Calculated properties

We ran LAK on r²SCAN geometries on an O atom (bonded to 1 In and 3 Zn; 3.23 Å from the defect) at interstitial H (charge -1; as H on metal; nearest metals Zn at 1.7 Å, Zn at 1.7 Å, Ga at 3.3 Å, Zn at 3.5 Å and In at 3.7 Å) in low-density a-InGaZnO4 model with ρ = 5.53 g·cm⁻³ (remark: such values missed their lab check; a learned potential made the glass; usually not the lowest form at this charge) and found that its ¹⁷O quadrupolar coupling constant C_Q is 2.24 MHz.